Simulation summary

alpha-Al2O3 in R-3c, Mn on Al's site, charge +1, spin 3/2, about C3 symmetry, nucleus: Al with 6 O at 1.85 to 1.96 Å, 3.28 Å from the atom with the most spin, mean of 3 alike; r²SCAN on HSE06 geometries (remark: the isotropic part lacks core polarization); ²⁷Al Fermi contact coupling A_iso: 2.25 MHz; ²⁷Al anisotropic hyperfine constant b (A∥ = a + 2b): 0.73 MHz
wurtzite aluminum nitride, C_N–Ge_Al complex, charge -1, spin 1/2, about Cs symmetry, nucleus: Al with 4 N at 1.86 to 1.92 Å, 3.15 Å from the atom with the most spin; HSE06 (remark: this charge is never the stable one; the isotropic part lacks core polarization); ²⁷Al Fermi contact coupling A_iso: 14.7 MHz; ²⁷Al anisotropic hyperfine constant b (A∥ = a + 2b): 1.71 MHz